{"formula": "tetragonal Zn4SiP4", "sg": "P-4m2, No. 115", "xc": "DFT-r2SCAN", "formation energy [eV/atom]": -0.28}
{"formula": "Ta2Co", "sg": "I4/mcm", "xc": "DFT-r2SCAN", "formation energy [eV/atom]": -0.18}